HSE06 on r2SCAN geometries predicts that an O atom (bonded to 1 In, 1 Ga and 1 Zn; 3.24 Å from the defect) at an O vacancy (charge 0; the missing O was bonded to 3 In and 1 Ga; nearest metals In at 1.9 Å, In at 2.0 Å, In at 2.5 Å, Ga at 2.5 Å and Ga at 2.9 Å) in a-InGaZnO4 (remark: such values missed their lab check; a learned potential made the glass) has a nuclear quadrupole coupling constant C_Q of ¹⁷O of -4.81 MHz.
LAK on r2SCAN geometries gives an O atom (bonded to 3 Ga; 2.89 Å from the defect) at an O vacancy holding one H (charge +1; as H on metal; the missing O was bonded to 3 Ga; nearest metals Ga at 1.9 Å, Ga at 2.2 Å, Ga at 2.3 Å, Ga at 3.3 Å and Ga at 3.7 Å) in a-Ga2O3 (remark: such values missed their lab check; a learned potential made the glass) a nuclear quadrupole coupling constant C_Q of ¹⁷O of 5.33 MHz.